Computed values

Q: What does r2SCAN+rVV10 give for the reaction Si-H* + Zr(NMe2)4 → Si-Zr(NMe2)3* + HNMe2 (ligand exchange on a hydrogen-ended surface) on Si(111) slab whose topmost Si atoms each carry one H (simulation cell of area 1.15 nm²)?
A: The saddle-point distance R(H···N) of the bond formed in the reaction is 1.33 Å, the saddle-point distance R(Zr···Si) of the bond formed in the reaction is 4.71 Å, the TS bond length of the scissile Si-H bond is 1.81 Å, the TS bond length of the scissile Zr-N bond is 2.18 Å and the lower bound on the imaginary frequency of the transition state is 914 cm⁻¹.

Q: What does r2SCAN+rVV10 give for the reaction O-In(NMe2)2* + H2O → O-In(NMe2)(OH)* + HNMe2 (co-reactant's ligand exchange; following O-H* + In(NMe2)3 → O-In(NMe2)2* + HNMe2; the grafted In is bonded to one O and two OH of the surface) on hydroxylated β-Ga2O3(010) with 5.8 terminal and 5.8 bridging OH/nm² (surface supercell of 1.37 nm²) (remark: the saddle covers only a later part of the step)?
A: The R(H-N) in the transition-state geometry, new bond is 1.04 Å, the R(In-O) in the transition-state geometry, new bond is 2.74 Å, the d(O–H) at the TS (bond cleaved) is 1.80 Å, the d(In–N) at the TS (bond cleaved) is 2.28 Å and the lower bound on the imaginary frequency of the transition state is 37 cm⁻¹.